Simulation summary

According to PBEsol, from the optical spectrum, the calcium palladium phosphide CaPdP (space group P-6m2) (wavelength: 800, thickness: 10) has a plasma energy of the free electrons of 5.30 eV.

At the r²SCAN, from the optical spectrum level, the potassium tantalum sulfide KTa<sub>3</sub>S<sub>6</sub> (space group P-62m) shows a plasma energy of the free electrons of 2.54 eV.

According to r²SCAN+rVV10, from the optical spectrum, BaAc<sub>2</sub>Te<sub>2</sub>Se (space group Immm) has a plasma energy of the free electrons of 4.02 eV.

According to r²SCAN+rVV10, from the optical spectrum, the sodium lanthanum rhodium hydride NaLaRhH<sub>6</sub> (space group Pmmm) (wavelength: 633, thickness: 10) has a plasma energy of the free electrons of 3.28 eV.

According to r²SCAN+rVV10, from the optical spectrum, the indium telluride In<sub>3</sub>Te<sub>4</sub> (space group R-3m) has a plasma energy of the free electrons of 3.20 eV.

At the r²SCAN, from the optical spectrum level, the thorium nickel phosphide ThNi<sub>2</sub>P<sub>2</sub> (space group Pnma) shows a plasma energy of the free electrons of 2.69 eV.

According to r²SCAN, from the optical spectrum, the Sr-Pt-Sn compound SrPtSn (space group Pnma) has a plasma energy of the free electrons of 3.47 eV.

According to r²SCAN+rVV10, from the optical spectrum, Ba3SbF4 (space group P4/mmm) has a plasma energy of the free electrons of 2.93 eV.

According to r²SCAN+rVV10, from the optical spectrum, the titanium tantalum sulfide TiTa<sub>2</sub>S<sub>6</sub> (space group P-31m) has a plasma energy of the free electrons of 3.94 eV.

According to r²SCAN+rVV10, from the optical spectrum, Cu<sub>5</sub>Te<sub>3</sub>Se<sub>2</sub> (space group Pmmn) has a plasma energy of the free electrons of 3.30 eV.

According to r²SCAN, from the optical spectrum, Li3Ge (space group R3m) has a plasma energy of the free electrons of 3.65 eV.

According to r²SCAN, from the optical spectrum, the sodium strontium bismuth iodide NaSr<sub>3</sub>Bi<sub>4</sub>I<sub>2</sub> (space group I4/mmm) has a plasma energy of the free electrons of 5.57 eV.